First-principles data

r2SCAN meta-GGA gives cubic Fe₃Pd [Fm3̄m] a d_NN(Fe–Fe) of 2.56 Å and a shortest Fe–Pd distance of 2.56 Å.